DFT results

## tetragonal AuGaS2 (P4/nmm)
DFT (PBE) results
remark: doubtful
density of states within about 0.2 eV of the Fermi level: 0.243 states/eV per atom

## hexagonal HfNbNi6 (P-6m2), lattice fixed to that of HfZrNi6
DFT (PBE) results
density of states within about 0.2 eV of the Fermi level: 0.631 states/eV per atom

## cubic TiW (Pm-3m), biaxially strained by +1% in the (001) plane, cell otherwise fixed
DFT (PBE) results
density of states within about 0.2 eV of the Fermi level: 1.719 states/eV per atom
mean Fermi velocity: 4.344 10⁵ m/s
energy relative to the unstrained cell: 4.154 meV/atom
mean in-plane stress, positive in tension: 3.876 GPa

## trigonal GeSn5 (P3m1), under uniaxial strain of -4.5% in the [0001] direction
DFT (PBE) results
density of states within about 0.2 eV of the Fermi level: 0.101 states/eV per atom

## monoclinic CoIr2NiSi4 (Pm)
DFT-LDA results
density of states within about 0.2 eV of the Fermi level: 0.306 states/eV per atom

## FeB-type titanium monosilicide (Pnma), under uniaxial strain of -3.6% in the [010] direction
DFT-LDA results
density of states within about 0.2 eV of the Fermi level: 0.361 states/eV per atom

## trigonal GaAlNAs (P3m1), -2.4% equibiaxial strain in (0001)
RPBE results
density of states within about 0.2 eV of the Fermi level: 0.153 states/eV per atom

## rhombohedral ZrSi4C3Ge2 (R3m), at 3 GPa
DFT-LDA results
remark: doubtful
density of states within about 0.2 eV of the Fermi level: 0.302 states/eV per atom

## trigonal TaWSSe3 (P3m1), +2.25% equibiaxial strain in (0001)
PBE+D3(BJ) results
density of states within about 0.2 eV of the Fermi level: 0.435 states/eV per atom
energy relative to the unstrained cell: 13.60 meV/atom
mean in-plane stress, positive in tension: 4.898 GPa

## RuCoNiSi6 (Imm2)
DFT (PBE) results
density of states within about 0.2 eV of the Fermi level: 0.351 states/eV per atom

## 1T-platinum(IV) selenide (P-3m1)
r2SCAN meta-GGA results
density of states within about 0.2 eV of the Fermi level: 0.199 states/eV per atom
mean Fermi velocity: 4.700 10⁵ m/s

## orthorhombic MnFe2Ni3 (Pmmm), -2.4% equibiaxial strain in (100)
DFT (PBEsol) results
density of states within about 0.2 eV of the Fermi level: 1.084 states/eV per atom
spin polarisation near the Fermi level: 25.92 %
largest spin moment on one atom: 2.346 μB
mean in-plane stress, positive in tension: -11.18 GPa